First-principles data

Formula  Space group  experiment  Theory  ρ(300 K) [uOhm cm]
α-MoSi2  I4/mmm  resistivity = 21.5 μΩ cm (tetragonal, 295 K)  r²SCAN  15